DFT results

According to HSE06 on r2SCAN geometries, an O atom (bonded to 1 In and 3 Zn; 3.64 Å from the defect) at interstitial H (charge +1; as a hydroxyl; nearest metals Zn at 2.3 Å, Ga at 2.4 Å, Ga at 2.7 Å, Zn at 2.8 Å and Zn at 3.2 Å) in a-InGaZnO (In:Ga:Zn = 1:1:4) (remark: such values missed their lab check; a learned potential made the glass; includes a lasting rearrangement of the glass) has a ¹⁷O quadrupolar coupling constant C_Q of 2.17 MHz.

According to ωB97X-D3(BJ), the TS for the homogeneous vapor-phase exchange of ligands that converts SiHCl₃ and Al(CH₃)₃ into SiCl₃CH₃ and AlH(CH₃)₂ (S = 0 pathway) has an abs(ν_imag) of 81 cm-1, a Si–Al distance for the extra bond between the two reactants of 2.62 Å, a Si-Al MBO (additional reactant–reactant bond) of 0.29 and a Hirshfeld charge of the first reactant fragment of -0.17 e.

According to rev-vdW-DF2, HCl* + O* → OH* + Cl* on the Si-terminated IrSi(011) surface (b < a < c) has a r(Cl···H) of the scissile bond in the transition structure of 1.30 Å, a H-O bond length in the transition state (forming bond) of 3.75 Å, an abs(ν_imag) at the TS, rigid slab of 118 cm-1, a net Bader charge on the adsorbate in the activated complex of -1.22 e and a ZPVE correction to the forward barrier height of 0.01 eV.

According to HSE06, zirconium substituting for carbon in 3C-carborundum (+2 charge state, Zr relaxes to an interstitial-like position next to the vacated site) (remark: from a small supercell, whose images affect the defect strongly) has a Zr self-force constant along the softest principal axis of 26.4 eV/Å², a middle eigenvalue of the on-site force-constant matrix of Zr of 38.1 eV/Å² and an on-site force constant of Zr along the stiffest direction of 38.1 eV/Å².